With PBEsol, we obtain for ZrPt7 [Fm-3m] (-3% uniaxial strain along [111]) a volume of 15.4 Å³ per atom.